DFT results

formula; symmetry; system; theory; remark; isotropic ⁶⁹Ga hyperfine coupling a [MHz]; axial ⁶⁹Ga hyperfine coupling b (A∥ = a + 2b) [MHz]
wurtzite GaN; P63mc; B on Ga's site next to Sc on Ga's site, charge +1, spin 1/2, about Cs symmetry, nucleus: Ga with 4 N at 1.94 to 1.95 Å, 3.49 Å from the atom with the most spin; r²SCAN on HSE06 geometries; "the isotropic part lacks core polarization; in a test radical the isotropic part was over 25% off the all-electron value"; -12.0; 0.54
zinc-blende gallium arsenide; F-43m; Fe_i, charge +2, spin 2, about C3v symmetry, nucleus: Ga with 4 As at 2.43 to 2.52 Å and 1 Fe at 3.00 Å, 3.0 Å from the atom with the most spin, mean of 3 alike; DD-PBE0 on HSE06 geometries; the isotropic part lacks core polarization; 5.32; 0.19
β-gallium oxide; -; Au_Ga, charge -1, spin 1/2, on the Ga site with 6 O at a mean 2.00 Å, about C1 symmetry, nucleus: Ga with 4 O at 1.80 to 1.86 Å, 3.37 Å from the atom with the most spin; HSE06; the isotropic part lacks core polarization; 14.0; 2.09